DFT results

Crystal & Case & Functional & Remark & Result \\
\hline
AlMe2Cl on Br-terminated Si(100)-(2×1) with one Br per dimer atom & coverage 0.85 per nm², reacted: split into AlCH3ClBr (with Br from the surface, unbound) and CH3 (on Si), 1 Al-C bond opened & r²SCAN+rVV10 & not checked against measurements; counts from the monomer, though the vapour can be largely dimers; other products may be lower & E_ads for reactive adsorption from the gas phase (negative if exothermic) -1.33 eV \\
aqueous half-reaction [Mn(OH)(H2O)5]²⁺ + H⁺ + e⁻ ⇌ [Mn(H2O)6]²⁺ & - & r²SCAN-D4/SMD//B3LYP-D4 with no outer waters & the same calculation in ωB97M-V/SMD missed its lab check; the method's mean absolute error on like measurements is 0.26 V & standard electrode potential relative to the standard hydrogen electrode (SHE) 1.13 V \\
Si(CH3)(CHCH2) adsorbed on Al-terminated theta-CuAl2(001) & - & rev-vdW-DF2 & - & q_Bader(ads) -2.18 e; work function change upon adsorption at one adsorbate per 1.46 nm² 0.02 eV; highest adsorbate normal-mode frequency (harmonic approximation) 3017 cm⁻¹ \\
N2 on Si0.5Ge0.5(100)-(2×1):Cl, one Cl on every dimer atom & non-dissociative adsorption, θ = 0.82 nm⁻² & r²SCAN+rVV10 & one random arrangement of the alloy & total Bader charge summed over the adsorbate atoms, net of nuclear charge 0.00 e; adsorbate-induced shift of the vacuum level -0.01 eV \\
O on S's site in free-standing monolayer SnS (puckered) & - & dielectric-dependent range-separated hybrid r²SCAN & the defect holds the carrier little better than the perfect sheet does; the same atoms are lower as another defect; one charge is never the lowest in HSE06 (negative U); such values missed their lab check & E(-1/-2) - E_VBM 2.64 eV; E_CBM - E(-1/-2) 0.44 eV; vacuum-referenced (-1/-2) charge transition level -3.03 eV \\
electron-induced dipolar dissociation of gaseous TaF(NH2) into TaF⁺ and NH2⁻ & - & CCSD(T)//ωB97X-D3(BJ) & not checked against measurements; a ground state's spin is unsure & thermochemical threshold Eth(0 K) 11.41 eV \\
Ni(dmap)2 adsorbed on Ni-terminated δ-Ni2Si(100) (axes b < a < c) precovered with 5.1 I per nm² & 1.57 nm² cell, dmap: 1-dimethylamino-2-propoxide & r²SCAN+rVV10//rev-vdW-DF2 & a rough estimate, and no saddle & barrier to passage of the molecule through the surface layer, measured from the gas phase 0.26 eV \\
amorphous InGaZnO4 (cooled at 270 K/ps) & O atom (bonded to 1 In and 3 Zn; 3.21 Å from the defect) at an O vacancy holding one H (charge -1; as H on metal; the missing O was bonded to 2 In and 1 Ga; nearest metals Zn at 1.7 Å, In at 2.0 Å, In at 2.5 Å, Zn at 3.0 Å and Ga at 3.5 Å) & HSE06 on r²SCAN geometries & such values missed their lab check; a learned potential made the glass; it may ionize in a larger cell; metals trap two of the electrons, and in HSE06 such forms are almost never as stable as charge +1; the sign means little, as η is near 1 & ¹⁷O quadrupole coupling constant (C_Q) 2.28 MHz \\
gas-phase dissociation Si(vinyl)F2⁺ → SiF2⁺ + C2H3 & - & ωB97M-V//ωB97X-D3(BJ) & not checked against measurements & energy of dissociation at 0 K 5.40 eV \\
NH2-terminated AlN(0001) with NH3 replacing NH2 on one in four of the top Al atoms & surface N atom (bonded to 3 H and Al; donating an H bond to Cl, donating 2 H bonds to N; 0.1 Å below the adsorbate-free surface's top heavy atom) beside reacted HCl (split into Cl (with no bond to the surface) and H (on N)), θ = 1.00 nm⁻² & r²SCAN+rVV10 & the slab has an unscreened polarization field; other products may be lower & distance from N to its nearest bonded H neighbour 1.02 Å; length of the longest nitrogen–hydrogen bond 1.05 Å; d_N-Al 1.92 Å; minimum hydrogen–acceptor distance in hydrogen bonds donated to nitrogen 1.81 Å; r(H···Cl) as hydrogen-bond donor 2.00 Å \\
Ru + Cd system (two neutral atoms in free space) & sign convention: + for a positive Cd end, state: lowest found & scalar-relativistic r²SCAN & - & electric dipole moment at an internuclear distance of 0.35 Å 1.32 D; electric dipole moment at an internuclear distance of 0.4 Å -1.66 D; electric dipole moment at an internuclear distance of 0.45 Å -2.31 D; electric dipole moment at an internuclear distance of 0.5 Å -2.66 D; electric dipole moment at an internuclear distance of 0.6 Å -3.65 D; electric dipole moment at an internuclear distance of 0.7 Å -3.82 D \\
clean ruthenium (0001) surface & reaction Hf(MeCp)2Me(OMe) → C14H19HfO* + H* (by C-H scission; Hf(MeCp)2Me(OMe) = methoxo(methyl)bis(methylcyclopentadienyl)hafnium) at a full inhibitor layer of aniline (bound by aniline → C6H6N* + ½ H2; 1.9 per nm²), less one molecule per cell,, supercell area of 1.57 nm² & r²SCAN+rVV10 & not checked against measurements; other bonds change too & reaction energy with the products still adsorbed, referenced to the separated reactants -2.42 eV \\
the transition state for diffusion of C into the Ru/Si-terminated CsCl-type RuSi(110) surface & 1.4 C atoms/nm², between its most stable site on the surface and that up to 2.15 Å deep & rev-vdW-DF2 & - & maximum atomic displacement d_max in the host 1.08 Å; lattice distortion energy of the host 1.73 eV \\
NH3 overlayer on the Si-terminated (011) face of IrSi (b < a < c axis setting) & A = 1.57 nm² & rev-vdW-DF2 & the program warned about an electronic state & Φ(θ = 5.1 nm⁻²) 1.96 eV; mean Bader charge per adsorbate at 5.1 per nm² -0.13 e \\
monoclinic HfO2 (P21/c) alloyed with La and Nb at 12.5% and 12.5% of the metal sites, respectively & zero pressure, one Hf24La4Nb4O64 SQS & r²SCAN+rVV10 & - & effective coordination number around La 6.6; mean La bond length 2.347 Å; effective coordination number around Hf 6.6; mean Hf bond length 2.129 Å; effective coordination number around Nb 5.9; mean Nb bond length 2.025 Å \\
substitutional F on the O site in amorphous In-Zn-O (In:Zn = 2:1) & O site with bond lengths of 2.07, 2.10 Å (O–Zn) and 2.17, 2.32 Å (O–In) before defect formation, εF at the CBM, μ = ½E(F2) and ½E(O2) & HSE & a learned potential made the glass; not checked against measurements; one site in one model; in a larger cell the conduction band may take its electrons; includes a lasting rearrangement of the glass & ΔEf (charge -1) 1.28 eV \\